Computed values

Compound & Symmetry & Case & Functional & Polarization anisotropy of the absorption onset with spin-orbit coupling [eV] & α at 589 nm with spin–orbit interaction [per μm] & Maximum theoretical photovoltaic efficiency of a 500 nm thick absorber layer including spin-orbit coupling [%] & High-frequency dielectric constant in the independent-particle approximation with spin-orbit coupling \\
\hline
cinnabar-type HgSe & P3221 & gap: HSE06, wavelength: 589, thickness: 500 & r²SCAN with spin-orbit coupling, by independent particles and with the shift to HSE06's gap & 0.01 & 3.30 & 25.4 & 9.82 \\